## thallium gallium sulfide (TlGaS2) in P-6m2
PET-OMAD-S+D3(BJ) (machine-learned potential) results
E_f: -0.42 eV per atom

## NbBa2ScO6 in P4/mmm
r²SCAN results
E_f: -3.41 eV per atom

## ordered Sn0.5Si0.5O2 in C2221
PBEsol results
E_f: -2.11 eV per atom

## HfZrCN in P3m1
PET-OMAD-S (machine-learned potential) results
E_f: -0.89 eV per atom

## Rb4HCl3 in Imma
RPBE results
remark: doubtful: it includes the strain energy of another functional's geometry
E_f: -1.44 eV per atom

## AlZr3 in Pm-3n
PET-OMAD-S (machine-learned potential) results
E_f: -0.26 eV per atom

## BST 50/50 (BaSrTi2O6) in P4/mmm
MACE-MPA-0 (machine-learned potential) results
E_f: -3.26 eV per atom

## rock-salt SiC in Fm-3m
BLYP results
remark: doubtful: it includes the strain energy of another functional's geometry
E_f: 0.70 eV per atom
measured: SiC (β, cubic, F-43m): formation enthalpy = -65.3 kJ/mol (298 K)

## cubic CsSnI3 in Pm-3m
SCAN results
E_f: -1.15 eV per atom

## Fe15Mn8Ho6 in Fm-3m
PBE results
E_f: 0.03 eV per atom

## BiCs3SbCl9 in P3m1
PET-OMat-S (machine-learned potential) results
E_f: -1.65 eV per atom

## TaVS2Se2 in P3m1
LDA results
remark: doubtful: it includes the strain energy of another functional's geometry
E_f: -0.93 eV per atom

## Zr2CS2 in I4/mmm
PBE results
remark: doubtful: it includes the strain energy of another functional's geometry
E_f: -0.90 eV per atom

## anti-NiAs-type niobium mononitride
PBEsol results
E_f: -1.55 eV per atom
measured: NbN (hexagonal): formation enthalpy = -55.9 kcal/mol (298 K)

## Al2GaAs3 in Cc
PET-OMAD-S (machine-learned potential) results
E_f: -0.39 eV per atom

## AlLaSe3 in P63/mmc
PBEsol results
E_f: -1.27 eV per atom